Compound	Theory	Nearest-neighbour Ta_ads–N_surf distance [Å]	d$_{min}$(Ta_ads-Ta_surf) [Å]	Nearest-neighbour Br_ads–Ta_surf distance [Å]	Longest Ta–Br bond in the adsorbed species [Å]
TaBr$_3$ adsorbed on the nitrogen-terminated (10$\bar{1}$1) face of epsilon-phase TaN	rev-vdW-DF2	2.08	2.61	2.76	2.79